{"formula": "InGaSb₂(110) surface", "sg": "I-42d", "case": "d_slab = 11.2 Å", "xc": "HSE03", "CBM depth below vacuum [eV]": 3.84}
{"formula": "ZnMoN₂", "sg": "P6₃mc", "xc": "r²SCAN", "cell length a [Å]": 2.915, "unit cell dimension c [Å]": 11.41}
{"formula": "SrMgZn2Ge2", "sg": "P-3m1", "xc": "PBEsol", "wavenumber of the lowest-lying optical phonon at the Brillouin zone centre (negative if imaginary) [cm^-1]": 39.53}
{"formula": "SrCuSn2", "sg": "Cmcm", "case": "(001) surface, 6.8 Å film", "xc": "SOGGA", "remark": "doubtful", "density of states N(E) averaged over approximately EF ± 0.2 eV [states/eV per atom]": 0.618}
{"formula": "Sc₆BiO₁₂", "sg": "R-3", "case": "neutral missing O atom (3-fold site), supercell size: 38 atoms, reference: pure elements", "xc": "MACE-MPA-0 (machine-learned potential)", "defect formation energy [eV]": 0.48}
{"formula": "hexagonal tungsten carbide", "sg": "P-6m2", "xc": "LDA", "density of states N(E) averaged over approximately EF ± 0.4 eV [states/eV per atom]": 0.166}
{"formula": "B2 ruthenium aluminide", "sg": "Pm-3m", "case": "Pd dopant on an Al site, 1/16 substitution", "xc": "r²SCAN", "density of states N(E) averaged over approximately EF ± 0.4 eV [states/eV per atom]": 0.763}
{"formula": "Sc₃PdAg₃O₈", "sg": "C2/m", "case": "Cd dopant on an Ag site (site 2 of 2), 1/6 substitution", "xc": "LC-ωPBE", "remark": "doubtful: the cells may differ in a second way, such as a distortion that only some of them made, so their differences needn't come from the stated change", "calculated largest energy gap near the Fermi level [eV]": 2.218}
{"formula": "Cd₃ZnO₄", "sg": "Cmmm", "case": "neutral missing O atom (next to 4 Cd and 2 Zn), supercell size: 32 atoms, reference: pure elements", "xc": "MACE-MPA-0 (machine-learned potential)", "defect formation energy [eV]": 3.15}
{"formula": "CrBr₂ (chromium(II) bromide)", "sg": "P4₂/mnm", "case": "(001) face, d_slab = 7.5 Å", "xc": "vdW-DF2", "CBM depth below vacuum [eV]": 5.42}
{"formula": "MgHgZnS₃(010) surface", "sg": "Imm2", "case": "d_slab = 8.0 Å", "xc": "HSE12s", "CBM depth below vacuum [eV]": 3.86}
{"formula": "NiCu₄(101) surface", "sg": "I4/mmm", "case": "d_slab = 7.4 Å", "xc": "HISS", "remark": "doubtful: it includes the strain energy of another functional's geometry", "specific surface energy [J m-2]": 1.74}